Simulation summary

Task: estimate the r²SCAN-D4/SMD//B3LYP-D4 result for NH4⁺-assisted Mo–O cleavage by aqueous HF2⁻ in the MoO2(OH)-OMoO2OH model of MoO3 (pathway with the new ligand coordinating to the metal first, 3 additional explicit waters, preformed etchant complex at 1 mol/L) (remark: this method missed its lab check; a lower path may exist; the metal has fewer neighbors than in many solids, so may react far more easily than its film; the metal may hold too few waters; ωB97M-V's barriers on metals are below measured ones; forms with a further bridge, which can be much lower, were left out).
Answer: Gibbs energy of activation at 25 °C taken as the largest increase from the reactants or any preceding minimum 28.6 kJ/mol and log10 of the Eyring rate constant per bond (s⁻¹) at 25 °C and 1 M preassociated etchant 7.8

Task: estimate the r²SCAN-D4/SMD//B3LYP-D4 result for the cleavage of the Zn–S bond by HBr in water for the Zn(OH)(H2O)2-SH cluster model of ZnS (direct mechanism with no adduct intermediate, 3 additional explicit waters, preformed etchant complex at 1 mol/L) (remark: this method missed its lab check; the metal has fewer neighbors than in many solids, so may react far more easily than its film; the metal may hold too few waters; ωB97M-V's barriers on metals are below measured ones).
Answer: ΔG‡(25 °C, largest rise from reactants or any earlier minimum, incl. off-path) 62.9 kJ/mol and log10 of the Eyring rate constant per bond (s⁻¹) at 25 °C and 1 M preassociated etchant 1.8

Q: What does ωB97M-V/SMD//B3LYP-D4 give for the aqueous cleavage of the Si-O bond of Si(OH)2F-OSi(OH)3 (a cluster model of SiO2) by H3PO4 with H3O⁺ (3 further explicit waters, etchant at 1 mol/L, its parts already together, associative path) (remark: this method missed its lab check)?
A: The Gibbs energy of activation at 25 °C taken as the largest increase from the reactants or any preceding minimum is 63.5 kJ/mol and the log10 of the Eyring rate constant per bond (s⁻¹) at 25 °C and 1 M preassociated etchant is 1.7.

Q: What does r²SCAN-D4/SMD//B3LYP-D4 give for acid hydrolysis of the Si–O bond in the SiO2 cluster model Si(OH)3-OSi(OH)3 by aqueous H3O⁺ (1 M etchant, 6 more waters treated explicitly, associative channel) (remark: this method missed its lab check; a lower path may exist; probably too high, as the hydronium must stay beside the bond)?
A: The Gibbs energy of activation at 25 °C taken as the largest increase from the reactants or any preceding minimum is 68.9 kJ/mol and the per-bond log10 TST rate (rate in s⁻¹) for 1 M etchant at T = 25 °C is 0.7.

Task: estimate the ωB97M-V/SMD//B3LYP-D4 result for the aqueous cleavage of the Ge-Ge bond of Ge(OH)-Ge at a corner of a ten-atom cage cut from germanium and capped with H, as on a (111) face (a cluster model of germanium) by HF (1 M etchant, 3 more waters treated explicitly, associative channel) (remark: this method missed its lab check; rough, as its top isn't a saddle; ωB97M-V's barriers for Ge and SiGe are far above those from measured etch rates).
Answer: Gibbs energy of activation at 25 °C taken as the largest increase from the reactants or any preceding minimum 130.1 kJ/mol, per-bond log10 TST rate (rate in s⁻¹) for 1 M etchant at T = 25 °C -10.0 and log_10 of the second-order transition-state theory rate constant per bond in M⁻¹ s⁻¹ (25 °C, dilute limit) -10.0

Q: What does ωB97M-V/C-PCM//B3LYP-D4 give for the aqueous cleavage of the Si-O bond of Si(OSiH3)(OH)2-OSiH3 (a cluster model of SiO2) by water (6 further explicit waters, in pure water, an alternative to the lowest path found, associative path) (remark: this method missed its lab check)?
A: The Gibbs energy of activation at 25 °C taken as the largest increase from the reactants or any preceding minimum is 81.6 kJ/mol.

Task: estimate the ωB97M-V/SMD//B3LYP-D4 result for the aqueous cleavage of the Ti-N bond of Ti(OOH)(OH)2-NHTi(OH)3 (a cluster model of titanium nitride in peroxide) by HCl (+3 explicit H2O, 1 M etchant in already associated form, alternative to the lowest route found, entering ligand binds the metal first) (remark: this method missed its lab check; rough, as a constrained structure stands in for a saddle; the metal has fewer neighbors than in many solids, so may react far more easily than its film; the metal may hold too few waters; ωB97M-V's barriers on metals are below measured ones; forms with a further bridge, which can be much lower, were left out).
Answer: Gibbs energy of activation at 25 °C taken as the largest increase from the reactants or any preceding minimum 71.2 kJ/mol

Q: What does ωB97M-V/SMD//B3LYP-D4 give for the aqueous cleavage of the In-N bond of InF2(H2O)-NHIn(OH)2(H2O) (a cluster model of InN) by water (3 further explicit waters, in pure water, hydrolysis) (remark: this method missed its lab check; the metal has fewer neighbors than in many solids, so may react far more easily than its film; the metal may hold too few waters; ωB97M-V's barriers on metals are below measured ones; forms with a further bridge, which can be much lower, were left out)?
A: The Gibbs energy of activation at 25 °C taken as the largest increase from the reactants or any preceding minimum is 68.7 kJ/mol and the lg(k/s⁻¹) per bond from Eyring theory in pure H2O at 25 °C is 0.8.

Q: What does r²SCAN-D4/SMD//B3LYP-D4 give for Si–Si bond oxidation in Si(SiH3)3-SiH3 (Si cluster model) by aqueous ClO⁻ (stepwise oxidation mechanism, 3 additional explicit waters, etchant concentration 1 mol/L) (remark: this method missed its lab check; only the oxidant's O transfer was searched, and its Cl transfer may be much faster)?
A: The Gibbs energy of activation at 25 °C taken as the largest increase from the reactants or any preceding minimum is 41.4 kJ/mol and the per-bond log10 TST rate (rate in s⁻¹) for 1 M etchant at T = 25 °C is 5.5.

Task: estimate the LC-ωPBE-D3(BJ)/SMD//B3LYP-D4 result for the aqueous cleavage of the Ge-Ge bond of Ge(GeH3)2(OH)-GeH3 (a cluster model of germanium) by HF2⁻ with NH4⁺ (3 further explicit waters, etchant at 1 mol/L, its parts already together, direct path with no adduct) (remark: this method missed its lab check; ωB97M-V's barriers for Ge and SiGe are far above those from measured etch rates).
Answer: Gibbs energy of activation at 25 °C taken as the largest increase from the reactants or any preceding minimum 147.1 kJ/mol and log10 of the Eyring rate constant per bond (s⁻¹) at 25 °C and 1 M preassociated etchant -13.0

Q: What does LC-ωPBE-D3(BJ)/SMD//B3LYP-D4 give for aqueous H2O2/F⁻ oxidation of the Si-Ge bond in a SiH2(OH)-GeH3 cluster representing SiGe (microsolvated with 3 more H2O, 1 mol/L etchant, pre-formed etchant complex, alternative route, oxidation in several steps) (remark: this method missed its lab check; ωB97M-V's barriers for Ge and SiGe are far above those from measured etch rates)?
A: The Gibbs energy of activation at 25 °C taken as the largest increase from the reactants or any preceding minimum is 109.5 kJ/mol.

Task: estimate the LC-ωPBE-D3(BJ)/SMD//B3LYP-D4 result for the reaction of GeH(OH)2–SiH3 (model compound for SiGe) with HF and the H3O⁺ ion that cleaves the Ge–Si linkage in water (3 more waters included explicitly, 1 mol dm⁻³ etchant with its components already associated, proceeds associatively, not by the lowest path found) (remark: this method missed its lab check; ωB97M-V's barriers for Ge and SiGe are far above those from measured etch rates).
Answer: Gibbs energy of activation at 25 °C taken as the largest increase from the reactants or any preceding minimum 186.7 kJ/mol